DFT results

Task: estimate the r2SCAN+rVV10//rev-vdW-DF2 result for AlH(CH$_{3}$)F adsorbed on the (110) facet of Al$_{3}$Ta with Al as the terminating layer (remark: the same calculation in rev-vdW-DF2 missed its lab check).
Answer: adsorption energy E$_{ads}$ (negative = bound) -2.32 eV and formation energy w.r.t. Al(s) + CH$_{4}$(g) + HF(g) + H$_{2}$(g) -2.49 eV

Q: What does RPBE//rev-vdW-DF2 give for SiHI$_{2}$* on Ni–Si-terminated NiSi(111) with 1.9 preadsorbed Cp groups per nm² (slab cell with a surface area of 1.54 nm²) (remark: the same calculation in rev-vdW-DF2 missed its lab check on clean surfaces)?
A: The E$_{f}$ [HI(g)/SiH$_{4}$(g)/H$_{2}$(g) reference] is -1.71 eV.